First-principles data

According to HSE06 hybrid DFT, TaNb2B3O12 (space group I41/amd) has an E_f of -2.71 eV per atom. According to r2SCAN meta-GGA, CaC5 (space group Cmmm) has an E_f of -0.02 eV per atom. At the r2SCAN meta-GGA level, LuYO2S (space group P3m1) shows an E_f of -3.48 eV per atom. According to r2SCAN meta-GGA, LaCdPO (space group P4/nmm) has an E_f of -1.99 eV per atom. At the r2SCAN meta-GGA level, Sc3C4 (space group P4/mmm) shows an E_f of -0.55 eV per atom. At the SCAN level, PtIrO2 (space group R-3m) shows an E_f of -0.46 eV per atom. According to r2SCAN meta-GGA, Al2Mo3O8 (space group P63mc) (treated as non-magnetic) has an E_f of -2.41 eV per atom. At the r2SCAN meta-GGA level, K4Tl4Al6Si6O24ClF (space group P23) shows an E_f of -2.77 eV per atom. At the r2SCAN+D4 level, HfSiTe (space group P4/nmm) shows an E_f of -0.81 eV per atom. At the r2SCAN meta-GGA level, LiGe (space group I41/amd) shows an E_f of -0.27 eV per atom. At the HSEsol level, Ba8Hf3Zr5O24 (space group R-3m) shows an E_f of -3.53 eV per atom. At the HSE06 hybrid DFT level, Zr3O3N2 (space group Cmcm) shows an E_f of -2.79 eV per atom. According to r2SCAN meta-GGA, LiVO3 (space group R3c) has an E_f of -2.50 eV per atom. According to r2SCAN meta-GGA, Ir2ZnSn2 (space group P-4c2) has an E_f of -0.18 eV per atom. At the r2SCAN meta-GGA level, Zn2GaSbSe2 (space group Imm2) shows an E_f of -0.58 eV per atom. At the r2SCAN+rVV10 level, RbNbSe2 (space group P63/mmc) shows an E_f of -1.16 eV per atom. At the r2SCAN meta-GGA level, Cu13Al3 (space group Amm2) shows an E_f of -0.12 eV per atom. According to r2SCAN+U, CuTi2O5 (space group C2/c) has an E_f of -2.62 eV per atom. According to r2SCAN meta-GGA, Ba3Bi2TeO9 (space group P-3c1) has an E_f of -2.10 eV per atom. At the r2SCAN meta-GGA level, TlLaSiO4 (space group P212121) shows an E_f of -2.88 eV per atom. At the r2SCAN+rVV10 level, SrY3Te3I2 (space group P3m1) shows an E_f of -1.63 eV per atom. At the r2SCAN+rVV10 level, PbBiTe2 (space group R-3m) shows an E_f of -0.23 eV per atom. According to r2SCAN+rVV10, BeAlB (space group F-43m) has an E_f of -0.09 eV per atom. According to r2SCAN meta-GGA, C14 Laves phase KAu2 (space group P63/mmc) has an E_f of -0.34 eV per atom.